DFT results

Calculations on the etch step (*Si)3SiH + H2O(g) + H2O(g) → (*Si)3Si(OH) + H2(g) + H2O(g) (H2O replacing H, with a second H2O as the proton's relay) on Si(111) with one H bonded to every outermost Si atom (1.15 nm² cell) with r2SCAN+rVV10 (remark: not checked against measurements) yield a ΔE_co-ads of the two molecules prior to reaction (negative means binding) of -0.49 eV, a ΔE_rxn (separated reactants → separated products) of -0.61 eV, a ΔE_rxn (separated reactants → adsorbed products, before desorption) of -0.91 eV and a desorption energy (E_des) of both product molecules of 0.31 eV.
With ωB97M-V//r2SCAN+rVV10, we obtain for the etch step (*NH)(*O)2SiF + HF(g) + HF(g) → (*O)2SiF2···*NH2 + HF(g) (HF adding across the Si-N back bond, with a second HF as the proton's relay; NH in place of one of the site's O neighbours) on hydroxylated low-cristobalite SiO2(101) with 4.9 non-geminal silanols per nm² (1.63 nm² cell) (remark: not checked against measurements) a ΔE_co-ads of the two molecules prior to reaction (negative means binding) of -0.90 eV, a ΔE_rxn (separated reactants → separated products) of -0.27 eV, a reaction energy ΔE = E(separated products) − E(separated reactants), best site found of -0.51 eV and a ΔE_rxn (separated reactants → adsorbed products, before desorption) of -0.74 eV.